Simulation summary

Al1 Ru1 (Pm-3m), Ru-site Ge at the (110) generalized stacking fault, at the energy maximum along the [001] slip path, by r2SCAN meta-GGA (remark: this method probably overstates the magnetism) => net atomic charge of Ge from Bader analysis, site nearest the fault plane -0.81 e, nearest-neighbour distance of Ge at the site closest to the fault plane 2.582 angstrom, Q_Bader(Ge), far from the fault -0.85 e, dNN(Ge) far from the fault 2.718 angstrom
AlH(CH3)2 + SiH2Cl2 → AlH(SiHCl2)(CH3) + CH4 (silylation, gas phase) by transition-state theory with Eckart tunneling on r²SCAN-D4//ωB97X-D3(BJ) (remark: not checked against measurements) => log10 of the high-pressure-limit rate constant (cm³ molecule⁻¹ s⁻¹) at 100 °C -27.9, log10 of the high-pressure-limit rate constant (cm³ molecule⁻¹ s⁻¹) at 200 °C -25.2, log10 of the high-pressure-limit rate constant (cm³ molecule⁻¹ s⁻¹) at 300 °C -23.3, log10 of the high-pressure-limit rate constant (cm³ molecule⁻¹ s⁻¹) at 400 °C -21.9
gaseous Mg(NiPr2)2 by PBE0-D3(BJ) => dipole moment μ 0.00 D, orbital energy of the HOMO -5.32 eV, theoretical HOMO-LUMO separation 4.96 eV, ZPE 1014.2 kJ mol⁻¹, standard molar entropy at 298 K 616 J/(mol K), harmonic wavenumber of the strongest infrared band 1228 cm^-1
Ru(0001) with one hcp-bound O atom per four top-layer Ru atoms (2×2 periodicity), O atom (bonded to Mo) of intact adsorbed MoO2Cl2, 0.99 nm⁻² coverage by PBEsol ΔSCF on r²SCAN+rVV10 geometries (remark: its lab check passed, but had no case like this; at best metastable, as a reacted form is lower) => Fermi-referenced O 1s XPS binding energy calibrated to a single measured peak 529.98 eV
BF3 adsorbate on a bare α-Al2O3(0001) slab, associative (non-dissociative) adsorption at 0.73 nm⁻² by rev-vdW-DF2//r²SCAN+rVV10 (remark: not checked against measurements; partly dissociated, with a bond stretched by over 18%) => binding energy to the surface (negative if bound) -1.55 eV
gas-phase reaction SiI3OCH(CH3)2 → CH3CHCH2 + SiI3OH by transition-state theory on ωB97M-V//PBE0-D3(BJ) with Lindemann falloff (remark: this method missed its lab check on main-group rates) => log10(k_uni/s⁻¹) at 300 °C, 100 Pa N2 buffer gas -5.8
HfO2:Gd,Si (antipolar Pbca, Gd = 6.25% of cations, Si = 3.12% of cations, compensating V_O = 1.56% of O sites), σ = 0, single SQS configuration, Hf29Gd2SiO63 by r²SCAN+rVV10 => Bader charge of Gd (average) 2.21 e, Bader charge of Hf (average) 2.73 e, Bader charge of Si (average) 3.30 e, Bader charge of O (average) -1.38 e
H on O's site in a stack of monoclinic HfO2(010) between TiN(001) electrodes with 7.5 more O per nm², interface #1, 2.0 Å from the electrode's outermost atomic layer, first shell of 1 Hf and 1 Ti, 9.4×10¹³/cm² by r2SCAN meta-GGA (remark: one site in one model; the defect moves or rebonds away from this site; includes a wider rearrangement of the stack; not checked against measurements) => defect formation energy at the electrode Fermi level, referenced to H2 and O2 molecules 2.13 eV
heavily indium-doped SiGe (F-43m, 1.5×10²¹ dopant atoms/cm³ on 6.25% of the silicon sites), ordered alloy supercell, periodic charge-neutral doping, pristine r2SCAN lattice constants, SOC not included by r2SCAN meta-GGA (remark: not checked against measurements) => Ev(doped) − Ev(undoped) for the lowest sublevel of the split edge -0.943 eV, spectral weight of the lowest sublevel of the split valence band edge 11 %, doping shift ΔEv of the second-lowest-energy component of the split VB edge 0.264 eV, spectral weight of the second-lowest sublevel of the split valence band edge 86 %
Zr at the Σ3 (111)[1-10] symmetric tilt grain boundary in fcc Cu, substituting for Cu on the boundary plane, one solute atom per 0.66 nm² by r2SCAN meta-GGA (remark: this method missed its lab check) => impurity segregation energy with respect to the substitutional position in bulk Cu (negative = attractive) 0.07 eV
single V atom on freestanding 1H-NbS2 monolayer with an S divacancy formed by removing the top and bottom S atoms of one column by RPBE on rev-vdW-DF2 geometries (remark: not checked against measurements; a lower state that displaces an atom of the sheet isn't counted; a site away from the opening is lower) => activation energy for penetration of the sheet from its lowest-energy site 2.20 eV
gas-phase ion-pair formation e⁻ + SiF4(py) → SiF4⁻ + pyridine⁺ + e⁻, py: pyridine by r²SCAN-D4//ωB97X-D3(BJ) (remark: not checked against measurements) => Eth (thermochemical, 0 K) 9.46 eV
gas-phase reaction SiMeCl3 + H2O → SiCl3(OH) + CH4 by transition-state theory on ωB97M(2)//PBE0-D3(BJ) (remark: not checked against measurements; the barrier from the reactants' complex may be much higher) => log10 of the pseudo-first-order rate coefficient (s⁻¹) at 200 °C under 100 Pa of the co-reactant -19.2, log10 of the pseudo-first-order rate coefficient (s⁻¹) at 300 °C under 100 Pa of the co-reactant -15.4, log10 of the pseudo-first-order rate coefficient (s⁻¹) at 400 °C under 100 Pa of the co-reactant -12.8
Ti_Al at the Σ5 (310)[001] STGB of CsCl-type IrAl, 0.85 nm² per solute atom by r2SCAN meta-GGA (remark: not checked against measurements) => change in ideal work of separation per segregant atom, Rice-Wang thermodynamic model, segregant remaining at its as-fractured site (negative if embrittling) 0.62 eV, change in work of separation per unit area (solute left in its as-cleaved position) 0.12 J/m2, energy to transfer the solute from a substitutional site in bulk IrAl to the free-surface site where cleavage leaves it 0.02 eV
cleavage of the Si–O bond by HF in water for the Si(OSiH3)F2-OSiH3 cluster model of SiO2, 1 M etchant, 4 more waters treated explicitly, associative channel by PBE0-D3(BJ)/SMD//B3LYP-D4 (remark: this method missed its lab check) => ΔG‡ of TS4 (Si–O bond scission) measured from the separated reactants at 25 °C 46.7 kJ mol⁻¹, Gibbs free energy of the product complex relative to the separated reactants at 25 °C 29.6 kJ mol⁻¹
gas-phase dissociation of the weakly bound complex NiCl2(OH2)⁻ into NiCl(OH2) and Cl⁻ by ωB97M-V//ωB97X-D3(BJ) (remark: not checked against measurements) => E_diss at 0 K 2.34 eV
aqueous [CoCl2(OH)(H2O)3], octahedral, singlet by B3LYP-D4/C-PCM with no outer waters (remark: a closed shell was kept, though an open one is lower) => O–H distance for the bond involving the most positive hydrogen atom 0.973 angstrom, zero-point energy 243.0 kJ mol⁻¹, coordination number of Co 6
bare (-111) surface of monoclinic HfO2, surface Hf atom (bonded to 5 O, and to 2 F of the adsorbate; 0.4 Å below the adsorbate-free surface's top heavy atom) beside reacted XeF2 (split into Xe (on Hf) and 2 × F (on Hf)), 0.76 nm⁻² coverage by r²SCAN ΔSCF on r²SCAN+rVV10 geometries (remark: its lab check passed, but had no case like this; its calibration, in a metal, may not carry over; other products may be lower; less sure for a transition metal in a compound) => binding energy Eb of the hafnium 4f7/2 level with respect to the vacuum level of the surface without adsorbates (calibrated to one measured line) 21.61 eV
CH3F adsorbed on Ru/Si-terminated CsCl-type RuSi(110) by rev-vdW-DF2 (remark: this method missed its lab check) => ΔE_ads (negative for stable adsorption) -0.21 eV, E_form (ref. CH4(g), HF(g), H2(g)) 0.90 eV
antipolar orthorhombic (Pbca) ZrO2 with Y on 6.25% of the cation sites, Gd on 6.25% of the cation sites and compensating vacancies on 3.12% of the O sites, stress-free, one quasi-random Zr28Y2Gd2O62 cell by GGA-PBEsol (remark: not checked against measurements; 4f levels left out) => theoretical bandgap energy (counting any defect levels) 3.65 eV
amorphous indium gallium zinc oxide with an atomic ratio of In:Ga:Zn = 1:1:4, O atom (bonded to 2 Ga and 2 Zn; 2.72 Å from the defect) at an O vacancy holding one H (charge +1; as H on metal; the missing O was bonded to 2 Ga and 1 Zn; nearest metals Zn at 1.9 Å, Ga at 1.9 Å, Ga at 1.9 Å, Ga at 3.2 Å and Ga at 3.4 Å) by r2SCAN meta-GGA (remark: not checked against measurements; a learned potential made the glass; without the cell's charged background, about 0.2 eV higher per unit of positive charge; with the core hole its sign may differ) => initial-state chemical shift of the O 1s binding energy from its mean in the defect-free film 0.65 eV, initial-state oxygen 1s core-electron binding energy minus that of the same atom without the defect 0.20 eV
Si–O bond-breaking step in the wet etching of SiO2 (modeled by the Si(OSiH3)2F-OSiH3 cluster) by aqueous HF with acetic acid, with 3 extra waters treated explicitly, 1 mol L⁻¹ preassembled etchant, via an associative path other than the lowest path identified by ωB97M-V/SMD//B3LYP-D4 (remark: this method missed its lab check) => Gibbs free energy barrier at 25 °C (largest rise from the reactants or any preceding minimum) 45.9 kJ mol⁻¹
interstitial N at the metastable form of the coincidence interface of Al-terminated θ-CuAl2(001) with N-terminated WC-type TaN(0001), interfacial solute density of one atom per 1.08 nm², 3:15 surface cells in coincidence at 15°, TaN side strained by 0.1% and -3.7% by GGA-PBEsol (remark: the same calculation in r2SCAN missed its lab check; an idealized interface, with no sites tried inside the TaN; the clean interface may be only metastable; a lower structure may exist; the fracture surfaces are metastable; the conductor would break within itself first) => Rice-Wang embrittlement energy per solute atom, signed negative for embrittlers and positive for cohesion enhancers, solute ending up on the CuAl2 fracture surface -0.01 eV
an O vacancy with added H near the interface of amorphous SiO2 on amorphous InGaZnO4 (model 2), 2.3 Å into the amorphous InGaZnO4 from interface 1 by TASK (remark: one site in one model; shallow levels aren't counted; the passivant doesn't stay bonded at the defect; a nearby site is lower; a lower state of another sort isn't counted; includes a wider rearrangement of the stack) => Fermi-level-independent charge state in the band gap of amorphous InGaZnO4 3 e